{"compound": "zinc-blende AsGa", "system": "P_Ga, spin state with total moment 0 μB for defect charge +2 and 1 μB for defect charge +1", "method": "hybrid DFT (HSE06)", "E(+/2+) - E_VBM [eV]": 0.72, "E_CBM - E(+/2+) [eV]": 0.63}
{"compound": "cubic Dy₂O₃", "system": "Asᵢ", "method": "r2SCAN with HSE06 band edges", "remark": "a lower state may be missing; the host's gap may be too narrow; 4f levels left out", "E(-/+) - E_VBM [eV]": 3.49, "E_CBM - E(-/+) [eV]": 1.96, "E(3-/-) - E_VBM [eV]": 3.99, "E_CBM - E(3-/-) [eV]": 1.47}
{"compound": "alpha-quartz SiO2", "space_group": "P3221", "system": "As on O's site, net spin 1 μB at charge +2 and 0 μB at charge +1, in a metastable form at charge +1", "method": "DFT (r2SCAN)", "remark": "it has rearranged away from the named sites; a lower electronic state was found; a lower state was found; this method missed its lab check", "E(+/2+) - E_VBM [eV]": 2.41, "E_CBM - E(+/2+) [eV]": 4.20}
{"compound": "CuAu-ordered GaAlAs2", "space_group": "P-4m2", "system": "interstitial P, an ordered alloy", "method": "hybrid DFT (HSE06)", "remark": "a lower state may be missing; this method missed its lab check", "E(-/+) - E_VBM [eV]": 0.85, "E_CBM - E(-/+) [eV]": 1.00}
{"compound": "sellaite (F₂Mg)", "system": "Si_F", "method": "DD-RSH-CAM", "remark": "the host's gap may be too wide", "E(3-/2-) - E_VBM [eV]": 12.78, "E_CBM - E(3-/2-) [eV]": 1.43}
{"compound": "Al₇InN₈", "space_group": "Cm, #8", "system": "Br_N, ordered alloy, Wyckoff position 2a, coordinated by 4 Al at an average distance of 1.94 Å", "method": "DD-RSH-CAM", "remark": "not converged with the cell's size", "E(0/2+) - E_VBM [eV]": 4.75, "E_CBM - E(0/2+) [eV]": 0.47}
{"compound": "N-for-O substitution in amorphous In-Zn oxide with 1 In to every 1 Zn", "system": "on a fourfold-coordinated O site with Zn (1.92, 1.96, 2.04 Å) and In (2.21 Å) neighbors in the pristine host", "method": "hybrid DFT (HSE06)", "remark": "a learned potential made the glass; not checked against measurements, and a related check on crystals missed; one site in one model; includes a lasting rearrangement of the glass", "E(-/+) - E_VBM [eV]": 1.83}
{"compound": "alpha-Al₂O₃", "system": "C_Al–C_Al complex, most stable geometry for each charge state", "method": "DD-r2SCAN", "remark": "not checked against measurements", "E(3+/4+) - E_VBM [eV]": 1.12, "rate of change with pressure of ET − EV for the (+4/+3) level [meV/GPa]": -18, "d[EC − ε(+4/+3)]/dP [meV/GPa]": 68}
{"compound": "substitutional defect Ru_Mo in an unsupported 2H-MoTe₂ sheet one monolayer thick", "method": "hybrid DFT (HSE06)", "remark": "such values missed their lab check", "E(+/2+) - E_VBM [eV]": -0.22, "E_CBM - E(+/2+) [eV]": 1.79, "(+2/+1) transition level referenced to vacuum [eV]": -5.44, "E(0/+) - E_VBM [eV]": 0.50, "E_CBM - E(0/+) [eV]": 1.07, "(+1/0) transition level referenced to vacuum [eV]": -4.71}
{"compound": "Re substituting for Mo in an isolated 2H-MoS₂ monolayer biaxially compressed by 2%", "method": "hybrid DFT (HSE06)", "remark": "such values missed their lab check", "E(0/+) - E_VBM [eV]": 1.66, "E_CBM - E(0/+) [eV]": 0.84, "(+1/0) transition level referenced to vacuum [eV]": -4.62}
{"compound": "2H-Se₂W", "system": "Ge_Se", "method": "DD-RSH-CAM", "E(-/0) - E_VBM [eV]": 0.50, "E_CBM - E(-/0) [eV]": 1.01, "E(2-/-) - E_VBM [eV]": 1.11, "E_CBM - E(2-/-) [eV]": 0.40}
{"compound": "rhombohedral FOY", "space_group": "R3̄m, #166", "system": "Si_O", "method": "DD-RSH-CAM", "remark": "a charge may not be stable; the carriers may be the host's own; the host's gap may be too wide", "E(3-/2-) - E_VBM [eV]": 7.79, "E_CBM - E(3-/2-) [eV]": 0.74, "E(4-/3-) - E_VBM [eV]": 7.95, "E_CBM - E(4-/3-) [eV]": 0.58}
{"compound": "an adatom of O on free-standing monolayer 2H-WTe2", "method": "rev-vdW-DF2", "remark": "the same atoms are lower as another defect; such values missed their lab check", "E(-/0) - E_VBM [eV]": 1.35, "E_CBM - E(-/0) [eV]": -0.25, "(0/-1) transition level referenced to vacuum [eV]": -3.55}
{"compound": "Si-for-W substitution in a freestanding monolayer of WSi₂N₄", "method": "r2SCAN+rVV10", "remark": "such values missed their lab check", "E(0/+) - E_VBM [eV]": -0.10, "E_CBM - E(0/+) [eV]": 2.34, "(+1/0) transition level referenced to vacuum [eV]": -5.32, "E(-/0) - E_VBM [eV]": 0.80, "E_CBM - E(-/0) [eV]": 1.44, "(0/-1) transition level referenced to vacuum [eV]": -4.42}
{"compound": "adsorbed Pd atom (Pd_ad) on free-standing monolayer 1T-HfS₂", "method": "r2SCAN+rVV10", "remark": "depends on the cell's size; such values missed their lab check", "E(+/2+) - E_VBM [eV]": -0.39, "E_CBM - E(+/2+) [eV]": 2.02, "(+2/+1) transition level referenced to vacuum [eV]": -7.10}
{"compound": "A-type La₂O₃", "system": "Sb_La, most stable geometry for each charge state", "method": "hybrid DFT (HSE06)", "remark": "not checked against measurements", "E(0/2+) - E_VBM [eV]": 2.48, "rate of change with pressure of ET − EV for the (+2/0) level [meV/GPa]": -6, "d[EC − ε(+2/0)]/dP [meV/GPa]": 12}
{"compound": "zinc-blende GeSi", "space_group": "F4̄3m, #216", "system": "Co_Si", "method": "r2SCAN with HSE06 band edges", "remark": "less sure for a partly filled d or f shell; this method missed its lab check", "E(-/0) - E_VBM [eV]": 0.52, "E_CBM - E(-/0) [eV]": 0.58}
{"compound": "Se adatom on a freestanding GaSe monolayer", "method": "r2SCAN+rVV10 + spin-orbit coupling", "remark": "the same atoms are lower as another defect; such values missed their lab check", "E(0/+) - E_VBM [eV]": -0.02, "E_CBM - E(0/+) [eV]": 2.59, "(+1/0) transition level referenced to vacuum [eV]": -6.08, "E(-/0) - E_VBM [eV]": 2.57, "E_CBM - E(-/0) [eV]": 0.00, "(0/-1) transition level referenced to vacuum [eV]": -3.49}
{"compound": "cubic BN", "system": "Alᵢ", "method": "DD-RSH-CAM", "remark": "a lower state may be missing; the guest may have taken a host atom's site; not converged with the cell's size; this method missed its lab check", "E(-/0) - E_VBM [eV]": 5.26, "E_CBM - E(-/0) [eV]": 1.28}
{"compound": "interstitially incorporated Ru in amorphous Ga₂O₃", "system": "cell average, taking the minimum-energy configuration from each cell", "method": "DFT (r2SCAN)", "remark": "not checked against measurements; a learned potential made the glass; charge or spin leaves the guest in some cells; an electronic state is unsure; a charge between them is left out, as it didn't stay on the guest; inside a band", "E(-/+) - E_VBM [eV]": 2.68}
{"compound": "Br on S's site in free-standing monolayer 1T-ZrS2", "method": "hybrid DFT (HSE06)", "remark": "a shallow level, mostly set by the cell's size; depends on the cell's size; such values missed their lab check", "E(0/+) - E_VBM [eV]": 1.80, "E_CBM - E(0/+) [eV]": 0.25, "(+1/0) transition level referenced to vacuum [eV]": -5.30}
{"compound": "β-Ga₂O₃", "system": "Pt_Ga, 4i Wyckoff site, 6 O neighbours, mean distance 2.00 Å", "method": "DD-RSH-CAM", "remark": "spin-orbit coupling matters here, and is left out; less sure for a partly filled d or f shell; a lower state may be missing; the carriers may be the host's own; a charge may not be stable; the host's gap may be too wide", "E(2+/3+) - E_VBM [eV]": 0.56, "E_CBM - E(2+/3+) [eV]": 5.19, "E(+/2+) - E_VBM [eV]": 0.98, "E_CBM - E(+/2+) [eV]": 4.76}
{"compound": "4H-CSi", "space_group": "P6₃mc, #186", "system": "Al_C, site 2b, first coordination shell 4 × Si, average site–Si distance 1.88 Å", "method": "r2SCAN with HSE06 band edges", "remark": "a charge may not be stable; an unsure finite-size correction; the host's gap may be too narrow; this method missed its lab check", "E(4+/5+) - E_VBM [eV]": 0.11, "E_CBM - E(4+/5+) [eV]": 3.03}
{"compound": "monoclinic O₂Zr", "system": "Te_O, on O bonded to 3 Zr at 2.09 Å on average, magnetization 0 μB per cell at charge +8 and 1 μB per cell at charge +7", "method": "HISS", "remark": "it has rearranged away from the named sites; one charge is never the lowest (negative U); an unsure charge correction; this method missed its lab check", "E(7+/8+) - E_VBM [eV]": 2.48, "E_CBM - E(7+/8+) [eV]": 3.66}